Calculated properties

GaAl3As3Sb [R3m] by hybrid DFT (HSE06) -> calculated lowest direct bandgap 1.285 eV
BaAuIn3 [I4mm, no. 107], under biaxial strain of +1% in the (110) plane by hybrid DFT (HSE06) (remark: without LO-TO splitting) -> top zone-centre optical mode 141 1/cm
Y2ZrP3 [I4/mmm, no. 139], under biaxial strain of -0.5% in the (001) plane by PET-OMat-S (machine-learned potential) -> lowest zone-center optical phonon frequency (negative if imaginary) 100.9 1/cm
ScInS3 [R3c, no. 161] by DFT-PBEsol -> formation energy from the elements -1.2 eV per atom
RbCa2O6I [R-3] by r²SCAN+D4 -> max. Γ phonon freq. (computed cell) 740.4 1/cm
silicon [C2/m, no. 12], under biaxial strain of +4.5% in the (001) plane by PBEsol on HSE06 bands with spin–orbit coupling -> isotropic average of the electron mobility at room temperature 218.6 cm²/Vs, electron mobility at room temperature averaged over directions in the strained plane 308.8 cm²/Vs, electron drift mobility at room temperature, perpendicular to the strain plane 38.23 cm²/Vs, hole mobility μh at room temperature (averaged over directions) 3165 cm²/Vs, in-plane averaged hole mobility μh (strained plane, T = 300 K) 2594 cm²/Vs, 300 K hole mobility in the direction normal to the strained plane 4307 cm²/Vs [observed: unstrained Si (Fd-3m): electron mobility 1500 cm²/(V s) (high purity), hole mobility 500 cm²/(V s) (low-field)]
Ca2BiBr [R-3m, no. 166] by hybrid DFT (HSE06) (remark: without LO-TO splitting) -> top zone-centre optical mode 199 1/cm
KAuC2 [P42/mmc, no. 131] by optB88-vdW -> calculated lowest direct bandgap 2.074 eV